Calculated properties

We ran r2SCAN+rVV10 on amorphous Hf42Ba30Ti20Al8 oxide (remark: a learned potential made the glass) and found that its mass density (ρ) is 6.456 g/cm³, its elastic modulus is 85.2 GPa, its mean cationic coordination number ⟨CN⟩ is 6.19, its average nearest-neighbor bond length is 2.310 Å and its E<sub>form</sub> is -3.51 eV/atom.

We ran r2SCAN+rVV10 on HfO<sub>2</sub>-Al<sub>2</sub>O<sub>3</sub>-Sc<sub>2</sub>O<sub>3</sub> glass (molar ratio 70.1:16.9:13) (remark: a learned potential made the glass) and found that its mass density (ρ) is 7.195 g/cm³, its elastic modulus is 160 GPa, its mean cationic coordination number ⟨CN⟩ is 5.89, its average nearest-neighbor bond length is 2.044 Å and its E<sub>form</sub> is -3.62 eV/atom.